DFT results

hexagonal Zn (zinc) (P6_3/mmc), four-layer cubic inclusion on (0001), both interfaces combined / r2SCAN (remark: rough) / expansion normal to the fault plane 0.06 Å
bare Ru(0001), HfCl4 adsorbed on a full inhibitor layer of benzenethiol (bound by PhSH → C6H5* + S* + ½ H2; 1.9 per nm²), 1.57 nm² cell / optB88-vdW//r2SCAN+rVV10 (remark: not checked against measurements; the inhibitors move aside, over an unknown barrier) / energy of molecular adsorption, with negative values meaning bound -0.79 eV
gaseous MnH(CO)2⁺, sextet, cation of: dicarbonylhydridomanganese / ωB97X-D3(BJ) / interatomic distance d(Mn-H) 1.623 Å / Mn(center)–C(ligand) distance 2.334 Å / angle C-Mn-C 104 degrees / carbon–manganese–hydrogen angle 128 degrees
TiI4 adsorbed on the Si-terminated (111) face of C54-type TiSi2 after preadsorption of 10.3 Cl atoms per nm², periodic surface cell of 1.36 square nanometres / rev-vdW-DF2 (remark: this method missed its lab check on clean surfaces; the surface itself rearranges; the layer rearranges into a lower form than its reference; it may split as it lands; an adsorbed state may be short-lived; the layer has a lower arrangement that the search missed; may include a further rebuilding of the surface; it binds differently on the clean surface) / ΔE_ads relative to the clean surface (positive = weaker adsorption) 0.91 eV
clean (100)-oriented TiN surface, reaction [C2H3O2]* + Zr(NMe2)4 → NMe2* + [C2H3O2]Zr(NMe2)3* (Zr(NMe2)4 = tetrakis(dimethylamido)zirconium) at a full inhibitor layer of acetic acid (bound by AcOH → C2H3O2* + ½ H2; 5.6 per nm²), less one molecule per cell,, supercell area 1.78 nm², p_gas = 10 Pa / transition-state theory on r2SCAN+rVV10 (remark: not checked against measurements; from a constrained structure, not a true saddle; its electronic state is in doubt; the product can fall back, so it assumes a further step that takes 1 s; the top may be a constrained point on the way into the layer; with estimated vibrations) / log10 of the site-normalised net rate (s⁻¹) at 150 °C, parallel reactions not considered -12.4 / log10 of the site-normalised net rate (s⁻¹) at 250 °C, parallel reactions not considered -14.0 / log10 of the site-normalised net rate (s⁻¹) at 350 °C, parallel reactions not considered -15.0
clean (110) InP, reaction Al (adatom) + In (top layer) → Al (top layer) + In (adatom) (incorporation of an adatom), computational cell spanning 1.47 nm^2 / r2SCAN+rVV10 (remark: its k-points omit Γ, so the gap may be too wide) / highest occupied level of the slab (with Al as an adatom, relative to vacuum) -4.66 eV / lowest unoccupied level of the slab (with Al as an adatom, relative to vacuum) -3.91 eV / highest occupied level of the slab (with Al in the top layer, and the In atom that it displaced as an adatom nearby, relative to vacuum) -4.38 eV / lowest unoccupied level of the slab (with Al in the top layer, and the In atom that it displaced as an adatom nearby, relative to vacuum) -3.67 eV
SiN:H (Si-rich, amorphous, H content 13 at.%, model Si52N56H16), reaction Si-N + NH3 → Si-NH2 + H-N of one molecule with one Si-N bond, at one 1.83 Å bond picked for a low product, with the attacked Si bonded to 3 N and 1 Si, and the leaving N to 3 Si at angles of 114° and 125° to the bond / PBE0-D3(BJ) on r2SCAN+rVV10 geometries (remark: the glass is a bond-switching model) / computed Γ-point band gap of the cell before the molecule is introduced 4.09 eV / computed zone-centre energy gap of the cell before the neighbouring molecule reacts 3.98 eV / computed HOMO–LUMO gap of the transition-state cell at Γ 4.03 eV / computed supercell band gap at Γ in the product state 4.05 eV
the reaction BHF2* → BHF* + F* on Mo(321) / harmonic transition-state theory on optB88-vdW//rev-vdW-DF2 (remark: the same calculation in rev-vdW-DF2 missed its lab check on barriers) / log10 of the forward rate constant in s⁻¹ at 200 °C 11.4 / log10 of the forward rate constant in s⁻¹ at 300 °C 11.6 / log10 of the forward rate constant in s⁻¹ at 400 °C 11.8 / base-10 logarithm of the per-site reverse rate constant in s⁻¹ at 300 °C and unit coverages 3.3 / log10 of the reactive sticking probability at 300 °C 0.0